Simulation summary

GeSiN₂O (space group Cm, no. 8) by PET-MAD-S 1.6 (machine-learned potential) -> volume 12.7 Å³ per atom
Al₆AsSb₅ (space group Cm, no. 8) by MACE-MPA-0 (machine-learned potential) -> lowest optical phonon at the zone centre (negative if imaginary) 55.44 cm⁻¹
fluorite-type PtSn₂ by DFT-PBEsol -> density 10.67 g/cm³, mean distance to the nearest neighbour 2.796 Å, lattice constant a 6.457 Å, mean distance from the Sn site to its 4 nearest neighbours 2.796 Å; vs lab value: a = 6.43 Å (fluorite type (C1), 298 K)
Ba₄AuCrO₆ (space group Cmcm, no. 63) by PBE+U -> formation energy -2.42 eV per atom
1T-PdSe₂ (space group P3̄m1, no. 164) by DFT-PBEsol (remark: doubtful: it includes the strain energy of another functional's geometry) -> formation energy -0.32 eV per atom
SnSi₁₁ (space group R3, no. 146), under biaxial strain of +3% in the (0001) plane by DFT-HSE06 -> calculated smallest direct gap 0.984 eV
CaGa2Se4 (space group I-4) by PET-OMAD-S (machine-learned potential) -> formation energy -0.94 eV per atom
rocksalt SnSb (space group Fm3̄m, no. 225) by PET-OMat-S (machine-learned potential) -> formation energy 0.00 eV per atom